With r2SCAN meta-GGA, we obtain for an O atom (bonded to 2 Ga and 1 Zn; 1.68 Å from the defect) at interstitial H (charge +1; as a hydroxyl; nearest metals Ga at 2.5 Å, Ga at 2.6 Å, Zn at 2.6 Å, In at 2.7 Å and Ga at 2.9 Å) in amorphous InGaZnO4 of low density (5.24 g/cm³) (remark: not checked against measurements; a learned potential made the glass; without the cell's charged background, about 0.2 eV higher per unit of positive charge; with the core hole its sign may differ) an initial-state O 1s binding energy relative to the average for oxygen in the defect-free film of 0.51 eV and an initial-state O 1s core-level shift (CLS) from the same atom's binding energy in the pristine structure of 0.60 eV.